Calculations on interstitial N at the θ-CuAl₂ (101)[010] symmetric tilt grain boundary (with 1.08 solute atoms per square nanometre) with PBEsol (remark: not checked against measurements; a lower structure of the clean boundary exists) yield a segregation energy from the same sort of site in bulk CuAl2 (negative if bound) (most stable site) of -0.53 eV.